{"formula": "LiZnVO4 (lithium zinc vanadium oxide)", "sg": "R3, rhombohedral", "case": "gap: HSE06, wavelength: 589, thickness: 500", "xc": "r2SCAN with independent particles and HSE06's gap, at long wavelengths", "static refractive index in the independent-particle approximation": 1.89, "zero-frequency birefringence at the independent-particle level": 0.014}
{"formula": "beta-WP2", "xc": "r2SCAN+rVV10", "net magnetization [μB per atom]": 0.00}
{"formula": "BiIO6", "sg": "R3, rhombohedral", "xc": "optB86b-vdW", "net magnetization [μB per atom]": 0.00}
{"formula": "21-µm-thick zinc-blende BN drift layer with a doping concentration of 2×10¹⁵ cm⁻³", "xc": "PBE bands corrected to HSE06 with PBE electron-phonon scattering, in an energy-diffusion equation", "E(αn = 10⁴ cm⁻¹) [MV/cm]": 7.37}
{"formula": "PtB (platinum boride)", "sg": "Cmcm, orthorhombic", "xc": "r²SCAN", "computed band gap Eg [eV]": 0.00}
{"formula": "LiSbO3", "sg": "Pnna", "xc": "HSE", "computed band gap Eg [eV]": 4.28}
{"formula": "Ti2InB2", "sg": "P-6m2", "case": "face: (0 0 1)", "xc": "PET-OMat, on slabs that it relaxed and DFT didn't", "area-weighted surface energy ⟨γ⟩ from the Wulff construction (MLIP-relaxed slabs, no DFT relaxation) [J m⁻²]": 1.72, "fraction of the equilibrium crystal shape covered by its dominant {hkl} family, from slabs relaxed only with a machine-learning potential [%]": 32, "Wulff shape flatness (slabs relaxed with an MLIP only)": 1.5, "equilibrium morphology elongation from slabs optimized solely with a machine-learned force field": 1, "sphericity of the equilibrium crystal shape (MLIP-only slab relaxation)": 0.92, "fraction of the equilibrium crystal shape covered by {001} facets, from slabs relaxed only with a machine-learned potential [%]": 32}
{"formula": "Mg2HfCo4Si4 (magnesium hafnium cobalt silicide)", "sg": "I4/mmm, tetragonal", "xc": "GGA-PBEsol", "net magnetization [μB per atom]": 0.00}
{"formula": "Tl2BiCu3Se4 (thallium bismuth copper selenide)", "sg": "P2_1/m, monoclinic", "case": "element: Cu, temperature: 600, vacancies: 0", "xc": "PET-MAD corrected by r2SCAN+rVV10, by classical dynamics", "logarithm of the copper tracer diffusion coefficient D* (or its upper limit) in the pristine crystal at 600 K [log₁₀ of cm²/s]": -5.08, "log₁₀ σ_Cu (ionic, 600 K, perfect crystal, MD with DFT-corrected potential, value or upper limit) [S/cm]": -0.17, "Cu diffusion activation energy Ea (pristine crystal, MD with a DFT-corrected MLIP) [eV]": 0.13}
{"formula": "intermetallic PdPtIn", "sg": "C2/m, monoclinic", "xc": "r²SCAN", "bulk modulus B [GPa]": 169}
{"formula": "SiC: 4H-SiC with 3 Si added and 2 C removed, structure eb98d3", "xc": "r²SCAN", "energy relative to the starting structure [eV]": -0.80}
{"formula": "BaPbTe2", "sg": "R-3m", "case": "(10-11) surface", "xc": "r2SCAN+rVV10", "surface formation energy [J m⁻²]": 0.46}
{"formula": "Ga2TiO5 (gallium titanium oxide)", "sg": "Cmcm, orthorhombic", "xc": "evGW0 from r2SCAN", "evGW0 direct band gap [eV]": 5.82}
{"formula": "TiCl2 (titanium chloride)", "sg": "R-3m, rhombohedral", "xc": "HSE06+D3", "computed lowest direct bandgap [eV]": 1.49, "crystal density [g/cc]": 3.46, "energy relative to competing phases [meV per atom]": 92, "experimental value": "TiCl2 (P-3m1): density = 3.13 g/cm³ (298 K, printed as relative density)"}
{"formula": "Pt5Si2 (platinum silicide)", "sg": "C2/c, monoclinic", "case": "(310) surface plane", "xc": "r²SCAN", "E_vac − EF [eV]": 5.31}
{"formula": "CIPS (InCuP2S6)", "sg": "Cc, monoclinic", "xc": "r²SCAN", "mean atomic volume [Å^3/atom]": 20.8}